Simulation summary

[DFT-r2SCAN] Lu3NiAl5 (P-62m): volume per atom = 19 Å3/atom
[DFT-r2SCAN] MgTi2V2N5 (No. 6): calculated band gap = 0.0 eV
[DFT-HSE06] K3MnFeS4 (No. 1): volume per atom = 29 Å3/atom
[r2SCAN+rVV10] sodium hydroxide (No. 160): mass density = 2.29 g cm⁻³, decomposition energy ΔEd (compound minus competing phases) = 47 meV atom⁻¹, cohesive energy = 3.53 eV atom⁻¹ [experiment: NaOH (Cmcm): density = 2.03 g/cm³, cohesive energy = 999.75 kJ/mol (enthalpy of atomisation at 298.15 K)]